{"compound": "C4H12Br2CuN20", "space_group": "P4nc, no. 104", "method": "r2SCAN+D3(BJ)-ATM", "energy of formation [eV per atom]": 0.0}